1. a-InGaZnO4, Zn atom (bonded to 4 O; 3.25 Å from the defect) at an O vacancy holding one H (charge +1; as H on metal; the missing O was bonded to 1 Ga and 2 Zn; nearest metals Ga at 1.7 Å, Zn at 2.2 Å, Zn at 2.3 Å, Ga at 3.2 Å and Ga at 3.4 Å): DFT-r2SCAN (remark: not checked against measurements; a learned potential made the glass; without the cell's charged background, about 0.2 eV higher per unit of positive charge; with the core hole its sign may differ) Zn 1s binding energy shift in the initial-state approximation, relative to the Zn mean in the pristine film 0.02 eV, Zn 1s binding energy shift in the initial-state approximation, relative to the same atom without the defect 0.13 eV
2. LaAlO3 perovskite, (110) film at -2% biaxial strain, space group Imma, pseudocubic axes a ≤ b: r2SCAN+rVV10 (remark: not checked against measurements) lattice constant a 3.767 Å, length of lattice vector b 3.768 Å, c-axis lattice constant 3.705 Å, V/f.u. 52.56 Å3, average bond angle at the anions bridging octahedra 171.0 degrees, largest deviation of α, β or γ from 90° 1.9 degrees
3. pristine amorphous Al2O3 surface, reaction Al* + BF3(g) → [1 B in Al's place]* + AlF3(g) at a top Al atom (originally bonded to 3 O), 1.11 nm^2 surface supercell: ωB97M-V//r2SCAN+rVV10 (remark: not checked against measurements; one patch of a glass that a learned potential made) energy of reaction for the conversion -0.22 eV
4. gaseous FeI2(CO)⁻, anion of: carbonyldiiodoiron: ωB97M-V//ωB97X-D3(BJ) 2S+1 (ground state) 4
5. AlBrCl3(ads) → AlBrCl2(ads) + Cl(ads) on Al-terminated γ-TiAl(110): optB88-vdW//rev-vdW-DF2 (remark: the same calculation in rev-vdW-DF2 missed its lab check; DFT didn't follow the whole path) transition-state energy relative to the adsorbed reactant 0.91 eV
6. diamond cubic Si (space group Fd-3m), Ge on Si's site next to interstitial Si, charge +1, spin 1/2, about Cs symmetry, nucleus: Si with 5 Si at 2.35 to 2.47 Å, 2.41 Å from the atom with the most spin, mean of 2 alike: DFT-HSE06 (remark: this charge is never the stable one) net unpaired spin inside the atomic Voronoi polyhedron 0.044 electrons, s-projected spin magnetization within the atom's PAW sphere 0.005 electrons, p-projected spin magnetization within the atom's PAW sphere 0.009 electrons, d-projected spin magnetization within the atom's PAW sphere 0.003 electrons
7. aqueous-phase reaction between HCl and Ga(OH)2(SbH2)(H2O) forming GaCl(OH)2(H2O) and SbH3, purely implicit solvation in pure water, undissociated molecules at 1 M: ωB97M-V/C-PCM//B3LYP-D4 (remark: checked against only a few measurements) ΔG at 25 °C -61.9 kJ/mol
8. beta-gallium oxide, H_i-Fe_Ga complex, charge +1, spin 5/2, on the Ga site with 6 O at a mean 2.00 Å, about Cs symmetry, nucleus: O with 3 Ga at 1.87 to 2.10 Å and 1 Fe at 1.97 Å, 1.97 Å from the atom with the most spin: DFT-HSE06 p-projected spin magnetization within the atom's PAW sphere 0.099 electrons
9. tungsten (space group Pm-3n, cubic), O_i, most stable position, O coordination: 5 W: DFT-r2SCAN O Bader charge -1.29 e, QTAIM atomic basin volume of O 7.5 Å3
10. homogeneous gas reaction in which RuF5 and Al(CH3)3 swap ligands to yield Ru(CH3)F4 and Al(CH3)2F: PW6B95-D3(BJ)//ωB97X-D3(BJ) (remark: not checked against measurements) heat of reaction ΔH at 298 K -296.7 kJ/mol
11. amorphous In-Ga-Zn oxide (In:Ga:Zn = 1:3:2), Ga atom (bonded to 4 O; 3.71 Å from the defect) at interstitial H (charge +1; as a hydroxyl; nearest metals Ga at 2.4 Å, Zn at 2.5 Å, Zn at 2.8 Å, Zn at 2.9 Å and Zn at 2.9 Å): DFT-r2SCAN (remark: such values missed their lab check; a learned potential made the glass) ⁷¹Ga quadrupole coupling constant (C_Q) -11.2 MHz, electric field gradient asymmetry parameter 0.46
12. HCOOH on EtCp-precovered Ru(0001) (1.3 EtCp/nm²), cell cross-section 1.59 nm^2: RPBE//rev-vdW-DF2 (remark: the same calculation in rev-vdW-DF2 missed its lab check on clean surfaces; the clean surface's cell may differ in width) ΔE_ads relative to the clean surface (positive = weaker adsorption) 0.18 eV
13. RuO4 on dried a-SiO2, free OH density 1.4 × 10¹⁴ cm⁻², with strained, exposed Si, intact molecule, surface coverage 0.69 nm^-2: rev-vdW-DF2//r2SCAN+rVV10 (remark: the same calculation in r2SCAN+rVV10 missed its lab check; one small patch, and a learned potential made the glass; the surface is metastable, as it has a lower form) E_ads (negative for stable adsorption) -0.66 eV
14. H-transfer step from adsorbed CH3CH2CHC to the Ir(211) surface, CH3CH2CHC* → CH3CHCHC* + H*: RPBE//rev-vdW-DF2 (remark: not checked against measurements) reaction energy for separately adsorbed reactants and products -0.28 eV
15. zinc-blende Si0.5Ge0.5 (space group F-43m, cubic), V_Si-V_Ge complex, an ordered alloy, charge -2, spin 1, about Cs symmetry, nucleus: Si with 4 Ge at 2.40 to 2.44 Å, 4.33 Å from the atom with the most spin, mean of 4 alike: DD-PBE0 on HSE06 geometries net unpaired spin inside the atomic Voronoi polyhedron 0.058 electrons
16. missing O atom near the interface of amorphous Al2O3 with amorphous InGaZnO4, 0.7 Å into the amorphous InGaZnO4 from interface 2, total charge +1, reaction: H in the O vacancy → the vacancy + H on a nearby anion: DFT-r2SCAN (remark: one path at one site in one model; may include a change elsewhere in the stack; not checked against measurements) forward reaction barrier 1.86 eV, reverse barrier 0.81 eV, energy change of the reaction (products minus reactants) 1.05 eV
17. RuH2F2⁻(g) → RuH2F(g) + F⁻(g): ωB97M-V//ωB97X-D3(BJ) (remark: not checked against measurements; a species has a lower, rearranged form) 0 K dissociation energy 3.48 eV
18. gaseous CBrI, name: bromoiodomethylene: ωB97M-V//ωB97X-D3(BJ) change in cation energy upon geometry optimization from the neutral structure -0.73 eV, anion relaxation energy (E_relaxed − E_neutral geometry) -0.31 eV
19. amorphous Ga-Zn oxide (Ga:Zn = 1:2), O atom (neighbours Zn at 1.91 Å (which has 3 O), Zn at 1.93 Å (4 O), Zn at 1.98 Å (4 O), Zn at 2.02 Å (4 O); 3.24 Å from the defect) at an O vacancy (charge +1; the missing O was bonded to 4 Zn; nearest metals Zn at 1.8 Å, Zn at 2.0 Å, Zn at 2.1 Å, Ga at 2.9 Å and Zn at 3.0 Å): DFT-r2SCAN (remark: not checked against measurements; a learned potential made the glass; this form is never the stable one in HSE06) one-third of the trace of the ¹⁷O hyperfine tensor -20.9 MHz, ¹⁷O hyperfine principal value (smallest in magnitude) -13.1 MHz, intermediate-magnitude principal value of the ¹⁷O hyperfine tensor -13.3 MHz, principal ¹⁷O hyperfine coupling constant of largest magnitude -36.4 MHz
20. EtSH adsorbed on amorphous HfO2 with 6.7 OH per nm², coverage 0.84 per nm², intact: rev-vdW-DF2//r2SCAN+rVV10 (remark: not checked against measurements; one small patch, and a learned potential made the glass) E_ads (negative for stable adsorption) -0.81 eV
21. anatase-phase TiO2 with 1 Ti replaced by La and 1 O replaced by Cl in a cell of 8 formula units, lowest in energy of the configurations sampled, Cm structure relaxed to zero stress, undistorted anatase axes a ≤ b: PBEsol on r2SCAN+rVV10 geometries (remark: this method missed its lab check; the anatase cell is partly reconstructed; its symmetry isn't settled) a-axis high-frequency permittivity ε∞ 6.04, ε∞ along b 5.42, ε∞ along c 5.52
22. wurtzite Al0.67Sc0.33N in which Ca replaces 8.33% of the cations and O replaces 8.33% of the anions, no applied stress, one SQS realization with cell contents Al28Sc16Ca4N44O4: DFT-PBEsol open-circuit longitudinal sound velocity along the c axis 8.25 km s⁻¹
23. gaseous GaCl2(NHtBu)⁺, doublet, cation of: (tert-butylamido)dichlorogallium: ωB97X-D3(BJ) (remark: the ion is at best metastable) zero-point energy 3.817 eV
24. amorphous In-Zn oxide (In:Zn = 1:1), In atom (neighbours O at 2.11, 2.15, 2.25 and 2.31 Å; H at 1.80 Å; nearest metal Zn at 3.06 Å; 1.8 Å from the defect) at an O vacancy holding one H (charge -1; as H on metal; the missing O was bonded to 2 In and 1 Zn; nearest metals In at 1.9 Å, Zn at 2.1 Å, In at 2.2 Å, In at 3.2 Å and Zn at 3.6 Å): DFT-r2SCAN (remark: such values missed their lab check, which had only other elements; a learned potential made the glass; the structure isn't a minimum in HSE06; it may ionize in a larger cell; metals trap two of the electrons, and in HSE06 such forms are almost never as stable as charge +1) ¹¹⁵In nuclear quadrupole coupling constant (C_Q) 247 MHz, electric field gradient asymmetry parameter 0.86